{"compound": "La2Pd3NiGa2", "space_group": "P3m1", "system": "Ga(Pd)^0 center (site 1 of 3), supercell of 32 atoms", "method": "r2SCAN meta-GGA", "density of states within about 0.4 eV of the Fermi energy [states/eV per atom]": 0.601}
{"compound": "VPd4Cu3", "space_group": "Pmma", "method": "DFT (PBEsol)", "density of states within about 0.4 eV of the Fermi energy [states/eV per atom]": 0.787}
{"compound": "Ta4CoP", "space_group": "P4/mcc", "method": "r²SCAN+rVV10", "density of states within about 0.4 eV of the Fermi energy [states/eV per atom]": 0.640}
{"compound": "Y3Rh2AgIn3", "space_group": "P-62m", "system": "Pb(In) center, with 16.7% lead", "method": "r2SCAN meta-GGA", "density of states within about 0.4 eV of the Fermi energy [states/eV per atom]": 0.537}
{"compound": "Hf2Co5B4", "space_group": "Fmmm", "system": "Mn(Co) center (site 1 of 3), on 1 of 15 sublattice sites", "method": "HSE06 hybrid DFT", "density of states within about 0.4 eV of the Fermi energy [states/eV per atom]": 0.247}
{"compound": "HfSc2Ru2Ga", "space_group": "I4/mmm", "method": "rev-vdW-DF2", "density of states within about 0.4 eV of the Fermi energy [states/eV per atom]": 0.399}
{"compound": "FePdNi2N", "space_group": "P4/mmm", "method": "r2SCAN meta-GGA", "density of states within about 0.4 eV of the Fermi energy [states/eV per atom]": 0.701, "spin polarization near EF [%]": -57.67, "largest on-site spin moment [Bohr magnetons]": 3.004}
{"compound": "Ca5Bi3O12", "space_group": "P-62m", "system": "V(O)^0 center (3-fold site), supercell of 40 atoms", "method": "r2SCAN meta-GGA", "density of states within about 0.4 eV of the Fermi energy [states/eV per atom]": 0.107}
{"compound": "MnGa2SbO8", "space_group": "Cmmm", "system": "V(O)^0 center (next to 2 Ga and 1 Sb), supercell of 24 atoms", "method": "DFT (PBEsol)", "density of states within about 0.4 eV of the Fermi energy [states/eV per atom]": 0.047, "spin polarization near EF [%]": 19.81, "net spin magnetisation per cell [Bohr magnetons]": 6, "largest on-site spin moment [Bohr magnetons]": 2.480}
{"compound": "Au5Cu3Sn8", "space_group": "P-3m1", "system": "Sn(Au)^0 center (site 2 of 3), supercell of 48 atoms", "method": "DFT (PBEsol)", "density of states within about 0.4 eV of the Fermi energy [states/eV per atom]": 0.370}
{"compound": "MgHfPt14", "space_group": "P4/mmm", "method": "r2SCAN meta-GGA", "density of states within about 0.4 eV of the Fermi energy [states/eV per atom]": 1.014}
{"compound": "CaLaPt4In2", "space_group": "P-6m2", "method": "HSE06 hybrid DFT", "density of states within about 0.4 eV of the Fermi energy [states/eV per atom]": 0.355}
{"compound": "Fe4Co7Pt3", "space_group": "P4mm", "system": "Ag(Fe) center (site 1 of 4), with 25% silver", "method": "HSE12s", "remark": "doubtful: the cell isn't fully relaxed", "density of states within about 0.4 eV of the Fermi energy [states/eV per atom]": 0.276, "spin polarization near EF [%]": -24.02, "net spin magnetisation per cell [Bohr magnetons]": 25.95, "largest on-site spin moment [Bohr magnetons]": 3.552}
{"compound": "SrMgAl3", "space_group": "I-4m2", "system": "neutral Mg-on-Al antisite (4-fold site), 45-atom cell", "method": "optB88-vdW", "density of states within about 0.4 eV of the Fermi energy [states/eV per atom]": 0.323}
{"compound": "In4BN2As3", "space_group": "Cm", "method": "TM", "density of states within about 0.4 eV of the Fermi energy [states/eV per atom]": 0.160}
{"compound": "Y3NiAl3Ge2", "space_group": "P31m", "system": "Ga(Ge) center, on 1 of 6 sublattice sites", "method": "r²SCAN+SOC", "density of states within about 0.4 eV of the Fermi energy [states/eV per atom]": 0.414}
{"compound": "La2Rh4GaAs3", "space_group": "C222", "system": "Pd substituting for Rh (site 2 of 3), 1 in 12", "method": "HISS", "density of states within about 0.4 eV of the Fermi energy [states/eV per atom]": 0.391}
{"compound": "In4N3P", "space_group": "P3m1", "system": "V(N)^0 center (site 2 of 3), supercell of 32 atoms", "method": "r2SCAN meta-GGA", "density of states within about 0.4 eV of the Fermi energy [states/eV per atom]": 0.130}
{"compound": "Sc6Se2S3", "space_group": "C2/m", "method": "DFT-LDA", "density of states within about 0.4 eV of the Fermi energy [states/eV per atom]": 0.549}
{"compound": "UIr2", "space_group": "Fd-3m", "system": "Zr(U) center, on 1 of 8 sublattice sites", "method": "r2SCAN meta-GGA", "density of states within about 0.4 eV of the Fermi energy [states/eV per atom]": 1.156, "spin polarization near EF [%]": 29.34, "largest on-site spin moment [Bohr magnetons]": 1.973}
{"compound": "W3Cr2N5", "space_group": "P-6m2", "system": "Ti(W) center (site 2 of 2), on 1 of 12 sublattice sites", "method": "DFT-LDA", "density of states within about 0.4 eV of the Fermi energy [states/eV per atom]": 0.643}
{"compound": "La4YSe5", "space_group": "I4/mmm", "system": "Cl substituting for Se (next to 6 La), 1 in 25", "method": "r2SCAN meta-GGA", "density of states within about 0.4 eV of the Fermi energy [states/eV per atom]": 0.566}
{"compound": "Ru7IrSi8", "space_group": "Fmmm", "system": "Ir(Si)^0 center (next to 8 Ru), supercell of 32 atoms", "method": "HISS", "remark": "doubtful", "density of states within about 0.4 eV of the Fermi energy [states/eV per atom]": 0.192}
{"compound": "GeSi4C2", "space_group": "Cm", "method": "GFN1-xTB (tight binding)", "density of states within about 0.4 eV of the Fermi energy [states/eV per atom]": 0.184}
{"compound": "Sc4ZnN3", "space_group": "P63/mmc", "system": "Y(Sc) center (6-fold site), with 4.17% yttrium", "method": "r2SCAN meta-GGA", "density of states within about 0.4 eV of the Fermi energy [states/eV per atom]": 0.369}
{"compound": "WRh2", "space_group": "I41/amd", "method": "SG4", "density of states within about 0.4 eV of the Fermi energy [states/eV per atom]": 0.789}
{"compound": "double perovskite Ca3ReO6", "method": "r2SCAN meta-GGA", "density of states within about 0.4 eV of the Fermi energy [states/eV per atom]": 0.247, "spin polarization near EF [%]": 89.47, "largest on-site spin moment [Bohr magnetons]": 0.529}
{"compound": "Hf2Pt9In", "space_group": "P4/mmm", "method": "OFR2", "density of states within about 0.4 eV of the Fermi energy [states/eV per atom]": 0.408}
{"compound": "PdCd", "space_group": "P4/mmm", "system": "neutral Cd vacancy, 32-atom cell", "method": "r2SCAN meta-GGA", "density of states within about 0.4 eV of the Fermi energy [states/eV per atom]": 0.253}
{"compound": "NiSi2 (nickel disilicide)", "space_group": "I4/mmm", "system": "Au(Ni) center, 25% Au-doped, under -0.75% (001) epitaxial strain", "method": "rev-vdW-DF2", "density of states within about 0.4 eV of the Fermi energy [states/eV per atom]": 0.338}
{"compound": "Pt4SSe5Te2", "space_group": "Pm", "method": "optB88-vdW", "remark": "doubtful", "density of states within about 0.4 eV of the Fermi energy [states/eV per atom]": 0.283}
{"compound": "Y3Zn2Ga4", "space_group": "C2/m", "system": "Cd(Ga) center (next to 2 Ga and 1 Zn), on 1 of 12 sublattice sites", "method": "r2SCAN meta-GGA", "density of states within about 0.4 eV of the Fermi energy [states/eV per atom]": 0.457}